First-principles data

non-crystalline InGaZnO₄, Zn atom (neighbours O at 1.99, 2.02 and 2.16 Å; H at 1.72 and 1.96 Å; nearest metal In at 2.87 Å; 1.72 Å from the defect) at an O vacancy holding two H (charge 0; as two H on metals; the missing O was bonded to 3 In and 1 Zn; nearest metals In at 1.8 Å, Zn at 2.0 Å, In at 2.2 Å, In at 2.6 Å and Ga at 3.5 Å) by DFT (r2SCAN) (remark: such values missed their lab check; a learned potential made the glass; includes a lasting rearrangement of the glass) → zinc-67 quadrupolar coupling C_Q 33.9 MHz, quadrupole asymmetry parameter η 0.55